Compound	Space group	System	Theory	Mean radial displacement of the defect's first coordination shell (positive outward) [Å]	Displacement d_max of the most displaced host atom [Å]
Si₆Ti₉V	P312	Va_Ti× (site 1 of 4), calculated in a cell of 32 atoms	DFT-r2SCAN	-0.059	0.131